{"formula": "Y₂Ag₃In", "sg": "Fmmm", "xc": "r2SCAN", "mean Bader basin volume (Y) [Å³]": 16.9, "mean Bader basin volume (Ag) [Å³]": 25.1, "mean Bader basin volume (In) [Å³]": 26.6}
{"formula": "Mg₉GaSn₂", "sg": "P4/mmm", "xc": "r2SCAN", "absorption of a small sphere in water (400 to 700 nm) [μm²/μm³]": 7.9, "absorption of a small sphere in water (700 to 1350 nm) [μm²/μm³]": 3.7}
{"formula": "V₄MnRu", "sg": "P4/mmm", "xc": "r2SCAN", "wavelength (dip in reflectance) [nm]": 490, "reflectance (dip in reflectance) [%]": 58}
{"formula": "Y₅ScAu₆", "sg": "Immm", "xc": "r2SCAN", "permittivity at 633 nm (ε1)": -3.3, "permittivity at 633 nm (ε2)": 6.9}
{"formula": "Zr₂NbIr₉", "sg": "P4/mmm", "xc": "r2SCAN", "absorption of a small sphere in water (400 to 700 nm) [μm²/μm³]": 7.4, "absorption of a small sphere in water (700 to 1350 nm) [μm²/μm³]": 4.7}
{"formula": "CaPdSb", "sg": "Pnma", "xc": "r2SCAN", "bulk modulus [GPa]": 77}
{"formula": "La2GaP", "sg": "Cmcm", "xc": "r2SCAN+rVV10", "colour CIELAB (L*)": 69, "colour CIELAB (a*)": -4, "colour CIELAB (b*)": 2, "colour CIELAB (C*)": 4}
{"formula": "ordered Ba₁.₅Sr₀.₅Ga", "sg": "Pmc2₁", "xc": "r2SCAN", "states at the Fermi level per eV per atom of its element (Ba 5d)": 0.66, "states at the Fermi level per eV per atom of its element (Sr 4d)": 0.53, "states at the Fermi level per eV per atom of its element (Ga 4s)": 0.014, "states at the Fermi level per eV per atom of its element (Ga 4p)": 1.42}
{"formula": "RbInH₂", "sg": "Cmcm", "xc": "r2SCAN", "distance to the next valence band [eV]": 1.61}
{"formula": "Ba₂NAt", "sg": "R-3m", "xc": "r2SCAN+rVV10", "energy above hull [meV/atom]": 0.0, "density [g/cm³]": 6.41, "formation energy with spin-orbit coupling [eV/atom]": -1.141}
{"formula": "NbVCrRu", "sg": "P4mm", "xc": "r2SCAN", "field gradient Vzz (Ru) [×10²¹ V/m²]": -1.20, "field gradient's asymmetry (Ru)": 0.00, "quadrupole coupling size (Ru) [MHz]": 13.3, "highest NQR line (Ru) [MHz]": 4.00}
{"formula": "YPdAg2", "sg": "I4/mmm", "xc": "r2SCAN", "resistivity times mean free path along worst axis [×10⁻¹⁶ Ω m²]": 21.5}
{"formula": "LaTaN3", "sg": "P21/c", "xc": "HSE06", "computed band gap [eV]": 1.43}
{"formula": "Cs₂FeCr(CN)₆", "sg": "Fm-3m", "xc": "r2SCAN", "energy above hull [meV/atom]": 43, "cohesive energy [eV/atom]": 5.51, "density [g/cm³]": 3.38}
{"formula": "LiWO₃", "sg": "C2/m", "xc": "r2SCAN+U", "mean electron effective mass [m_e]": 5.50}
{"formula": "CaAu₁₀Ga₂", "sg": "Fmmm", "xc": "r2SCAN", "field gradient Vzz (Ca) [×10²¹ V/m²]": 2.22, "field gradient's asymmetry (Ca)": 0.19, "quadrupole coupling size (Ca) [MHz]": 2.19, "highest NQR line (Ca) [MHz]": 0.468, "field gradient Vzz (Ga) [×10²¹ V/m²]": 2.82, "field gradient's asymmetry (Ga)": 0.29}
{"formula": "K2Fe(AsO4)2", "sg": "P-3", "xc": "r2SCAN+U", "field gradient Vzz (As) [×10²¹ V/m²]": -5.88, "field gradient's asymmetry (As)": 0.77, "quadrupole coupling size (As) [MHz]": 44.2, "highest NQR line (As) [MHz]": 24.2}
{"formula": "Zr₃Ti₄", "sg": "P6₃/m", "xc": "r2SCAN", "mean Bader basin volume (Zr) [Å³]": 24.1, "mean Bader basin volume (Ti) [Å³]": 16.7}
{"formula": "Ag₃TaF₈", "sg": "C222", "xc": "r2SCAN+rVV10", "nearest neighbours (Ta–F) [Å]": 1.89, "nearest neighbours (Ag–F) [Å]": 2.11}
{"formula": "Tl2HgF4", "sg": "Cmmm", "xc": "HSE06", "computed band gap [eV]": 2.90}
{"formula": "NiP₂O₆", "sg": "C2/c", "xc": "r2SCAN+U", "mean spins with what they induce (Ni) [μB]": 2}
{"formula": "Bi₄MnS₇", "sg": "C2/m", "xc": "r2SCAN+rVV10", "electron mass (along b) [m_e]": 0.14, "electron mass (along a) [m_e]": 0.27, "electron mass (normal to the ab plane) [m_e]": 1.2}
{"formula": "AgPdPt₂O₆", "sg": "Cmmm", "xc": "r2SCAN", "site moments (Ag) [μB]": 0.26, "site moments (Pd) [μB]": 0.06, "site moments (Pt) [μB]": 0.03}
{"formula": "MnPS₃", "sg": "R-3", "xc": "r2SCAN+rVV10", "mean Bader charge (Mn) [e]": 1.26, "mean Bader charge (P) [e]": 1.29, "mean Bader charge (S) [e]": -0.85}